ordered NaMg0.5Zn0.5Sb0.25As0.75 (Fmm2) was studied in PET-OMAD-S (machine-learned potential) (remark: doubtful: the cell and its end members may not have kept one structure), where its Na2MgZnAs2–Na2MgZnSb2 mixing energy (P-4m2 endmembers as reference) equals 7.851 meV/atom.